Calculated properties

K2NiF4-type Sr2VO4, biaxial ε_∥ = -1.5%, (100) plane / LAK / magnetization M: 0.14 μB per atom
ordered Hf0.8Zr0.2Mn (space group P4/mmm), spins antiparallel between neighbouring (100) planes / v2-sregTM / magnetization M: 0.00 μB per atom